{"compound": "monoclinic HfO₂", "space_group": "P2₁/c", "system": "C–Ca defect pair (C_O–Ca_Hf), charge +2, at a 3-fold site of O, C1 symmetry, local vibrational mode: the highest of 2, mainly a stretch of O-C", "method": "r²SCAN", "remark": "its lab check passed, but had no case like this", "harmonic frequency [cm-1]": 1306, "harmonic wavenumber ν̃ with the defect's carbon-12 atom replaced by carbon-13 [cm-1]": 1275, "harmonic vibrational frequency with ¹⁸O substituted for ¹⁶O at an O site 1.29 Å from the defect C atom [cm-1]": 1280}
{"compound": "solid Al(NMe3)H3", "system": "molecular lattice, sp. gr. R3m, primitive-cell Z = 1, hypothetical packing borrowed from the Ga congener", "method": "PBE0-D4//rev-vdW-DF2", "remark": "the same calculation in rev-vdW-DF2 missed its lab check on differences between like compounds; melting and decomposition are ignored; this method overstates metal-organics' vapor pressures, on average over tenfold; the crystal has an imaginary mode", "log10 of the vapor pressure in Pa at 0 °C": 1.1, "log10 of the vapor pressure in Pa at 25 °C": 2.1, "log10 of the vapor pressure in Pa at 50 °C": 2.9, "log10 of the vapor pressure in Pa at 100 °C": 4.2, "sublimation point at 1 Torr [K]": 299}
{"compound": "B2 CaHg", "system": "r²SCAN geometry", "method": "r²SCAN+SOC + Boltzmann transport with a constant relaxation time", "remark": "the same calculation in r2SCAN missed its lab check on Hall coefficients for a constant mean free path; the mean Hall coefficient's sign depends on the scattering that is assumed", "ordinary RH at 295 K (low-field limit, negative if electron-like) [×10⁻¹⁰ m³/C]": 0.031}
{"compound": "the reaction SiCl* + H* → HCl* + Si* on Mo(110)", "method": "rev-vdW-DF2", "remark": "not checked against measurements", "ΔrE for separately adsorbed species [eV]": 1.63}
{"compound": "amorphous Si₃N₄ bearing 4.3 NH₂ groups and 4.3 NH groups per square nanometer", "system": "surface N atom (bonded to 3 Si, and to Hf of the adsorbate; 2.1 Å below the adsorbate-free surface's top heavy atom) beside the adsorbed product of the step N-H* + HfCl4 → N-HfCl3* + HCl, adsorption density 0.86 nm⁻²", "method": "HSE06 ΔSCF on r²SCAN+rVV10 geometries", "remark": "its lab check passed, but had no case like this; one small patch, and a learned potential made the glass; the surface is metastable, as it has a lower form; the product may have lower forms", "EB(N 1s) (adsorbate-free surface E_vac = 0, calibrated to one experimental line) [eV]": 401.75, "N 1s BE shift from the substrate signal [eV]": 0.68}
{"compound": "bare Pt(111)", "system": "reaction RuCpEt(CO)2 → C9H9O2Ru* + H* (by C-H scission; RuCpEt(CO)2 = dicarbonyl(cyclopentadienyl)(ethyl)ruthenium), 1.07 nm² cell, gas at 10 Pa", "method": "transition-state theory on optB88-vdW//r²SCAN+rVV10", "remark": "r2SCAN+rVV10 missed its lab check on sticking probabilities; assumes that the H is carried off; its electronic state is in doubt; with estimated vibrations", "log10 of the net rate per site in s⁻¹ at 150 °C, ignoring competing reactions": 4.2, "log10 of the net rate per site in s⁻¹ at 250 °C, ignoring competing reactions": 4.2, "log10 of the net rate per site in s⁻¹ at 350 °C, ignoring competing reactions": 4.1, "log10 of the net rate per site in s⁻¹ at 450 °C, ignoring competing reactions": 4.1}
{"compound": "initially bare AlN(10-10), after adsorbing 9.7 HCl per nm²", "system": "reaction HCl(g) → HCl(surface, split or whole), 0.93 nm² cell", "method": "(RPA+rSE)@PBEsol//r²SCAN+rVV10", "remark": "not checked against measurements; a rebuilt layer, which a real surface needn't reach", "average reaction energy from zero to this coverage [eV]": -2.19}
{"compound": "HF attack on a SiH₂(OH)-SnH₃ cluster representing SiGeSn with Si–Sn bond rupture in aqueous medium", "system": "3 additional explicit H₂O, etchant at 1 mol L⁻¹, associative reaction path", "method": "LC-ωPBE-D3(BJ)/SMD//B3LYP-D4", "remark": "this method missed its lab check", "Gibbs energy ΔG of the post-reactive complex relative to the reactants at infinite separation (25 °C) [kJ mol⁻¹]": -72.8}
{"compound": "AlIr", "space_group": "Pm3̄m", "method": "PBEsol on rescaled r²SCAN geometries", "remark": "not checked against measurements", "area-normalized bulk ballistic conductance G_bal/A along [12̄1] at 300 K [×10¹⁵ S/m²]": 0.326}
{"compound": "rock-salt TiN", "space_group": "Fm-3m", "system": "P migration by the vacancy mechanism, path: the lowest for long-range travel, on N's site, paired with a vacancy of N", "method": "GGA-PBEsol", "remark": "not checked against measurements", "migration energy [eV]": 3.55}
{"compound": "CoSi2", "space_group": "Fm-3m", "system": "free-standing 1.53 nm thick (111) film, 15 atomic layers, both faces Si-terminated and cut 0.77 Å above the next Co layer", "method": "r²SCAN", "separation of atomic planes 1 and 2 from the top after relaxation [Å]": 0.651, "separation of atomic planes 2 and 3 from the top after relaxation [Å]": 0.775, "separation of atomic planes 3 and 4 from the top after relaxation [Å]": 1.513}
{"compound": "polar orthorhombic (Pca21) Hf0.5Zr0.5O2 with Ca on 6.25% of the cation sites and Nb on 12.5% of the cation sites", "system": "stress-free, one quasi-random Hf13Zr13Nb4Ca2O64 cell, uniform polarization reversal with the polar and spacer layers swapping roles", "method": "HSE06 on r²SCAN+rVV10 geometries", "remark": "not checked against measurements", "ΔEsw (switching barrier) [meV per formula unit]": 46.1}
{"compound": "gaseous [RuCp(CO)2]2", "method": "PBE0-D3(BJ)", "closest Ru-C separation between the central atom and its ligands [Å]": 1.850, "longest Ru–C distance from central atom to ligand [Å]": 2.289, "IAO atomic charge at the Ru center [e]": 0.60, "q_Bader(Ru), central atom [e]": 0.71, "through-space distance between the two central atoms [Å]": 2.721}
{"compound": "MeSO3H adsorbed on Si(100)-(2×1), with one Cl on each dimer atom", "system": "0.85 intact molecules per nm²", "method": "ωB97M-V//r²SCAN+rVV10", "remark": "not checked against measurements", "binding energy to the surface (negative if bound) [eV]": -0.32}
{"compound": "α-Al2O3", "space_group": "R-3c", "system": "Sn on Al's site, charge +1, no free-carrier scattering, 1e20 defects/cm³, averaged over directions", "method": "PBEsol (partly with r²SCAN force constants) + T-matrix and Boltzmann transport", "remark": "the same calculation in r2SCAN missed its lab check on dopants that give free carriers; the defect's scattering is probably a little low", "relative reduction in κph (300 K) [%]": 25, "Δ(1/κ) at 300 K [m K/kW]": 9.2}
{"compound": "CTa₂", "space_group": "P3̄m1", "system": "V_C–H complex", "method": "r²SCAN+rVV10 on rescaled r²SCAN geometries", "remark": "not checked against measurements", "log₁₀(N_vac/N_host) for a trapped H fraction of 0.5 at T = 100 °C": -8.2, "log₁₀(N_vac/N_host) for a trapped H fraction of 0.5 at T = 400 °C": -4.7, "log₁₀(N_vac/N_host) for a trapped H fraction of 0.5 at T = 800 °C": -3.2}
{"compound": "the aqueous cleavage of the B-O bond of B(OH)F-OSi(OH)3 (a cluster model of borosilicate glass) by acid hydrolysis with H3O⁺", "system": "3 further explicit waters, etchant at 1 mol/L, an alternative to the lowest path found, associative path", "method": "r²SCAN-D4/SMD//B3LYP-D4", "remark": "this method missed its lab check; probably too high, as the hydronium must stay beside the bond", "overall free-energy barrier ΔG‡ (25 °C, largest climb from the reactants or any earlier minimum) [kJ mol⁻¹]": 56.7}
{"compound": "hydrogen interstitial near the heterointerface of an amorphous Al₂O₃ film on amorphous In₃GaZn₂O₈", "system": "0.2 Å inside a-Al₂O₃ from interface 2, coordinated by 1 O (q = +1) or 1 Ga (q = -1)", "method": "TASK", "remark": "one site in one model; one charge is only metastable; the same calculation in HSE06 missed its lab check", "+1/-1 CTL referenced to the VBM of amorphous In₃GaZn₂O₈ [eV]": 2.55}
{"compound": "surface reaction CH₂C(O)CHCO_ads → CH₂C(CH)O_ads + CO_ads over Ru(0001)", "method": "optB88-vdW//rev-vdW-DF2", "remark": "not checked against measurements", "ΔrE for separately adsorbed species [eV]": -0.07}
{"compound": "2nd TS for Ga-As cleavage with OH⁻(aq) as the etching species and the Ga(OH)₂(H₂O)-AsH₂ cluster standing in for GaAs", "system": "4 further explicit waters, etchant at 1 mol/L, hydrolysis; at this point: H transfer", "method": "ωB97M-V/SMD//B3LYP-D4", "central Ga atomic charge (IAO) [e]": 1.36, "IAO partial charge of the leaving arsenic atom [e]": -0.45}
{"compound": "gas-phase reaction MoCpMe(CO)3 → MoCp(CO)3 + Me", "method": "r²SCAN-D4//PBE0-D3(BJ)", "bond dissociation enthalpy at 298 K [kJ mol⁻¹]": 174.3}
{"compound": "regular Si atom (as a self-trapping site) near the interface of monoclinic HfO2(001) on amorphous SiO2", "system": "site in the amorphous SiO₂ film, 0.6 Å off interface 1, CN = 4 (O)", "method": "r²SCAN", "remark": "one site in one model; shallow levels aren't counted; includes a wider rearrangement of the stack; the carrier is trapped on other atoms nearby", "thermodynamically stable charge state at EF = E_VBM of monoclinic HfO₂ [e]": 2, "stable charge state at EF = E_CBM of monoclinic HfO₂ [e]": -2}
{"compound": "tetragonal P42/nmc HfO₂ with Lu and Ta substituting 12.5% and 12.5% of the cations, respectively", "system": "stress-free, Hf₂₄Lu₄Ta₄O₆₄ SQS supercell, one configuration", "method": "r²SCAN+rVV10", "remark": "this method missed its lab check; the tetragonal cell is distorted, and is tetragonal only on average", "orientationally averaged static dielectric constant, clamped cell": 40.5, "minimum principal value of the static relative permittivity tensor at fixed strain": 22.3, "middle eigenvalue of the static dielectric tensor at fixed strain": 46.1, "maximum principal value of the clamped static dielectric tensor (constant strain)": 53.2}
{"compound": "O interstitial in amorphous In-Ga-Zn-O (In:Ga:Zn = 4:2:3)", "system": "site geometry at q = 0: peroxide, O(1)–Zn 1.91 Å, O(1)–In 2.18 Å, O(2)–In 2.22, 2.28, 2.31 Å", "method": "HSE", "remark": "a learned potential made the glass; not checked against measurements, and a related check on crystals missed; one site in one model", "(0/−2) thermodynamic transition level above the valence band edge [eV]": 1.06}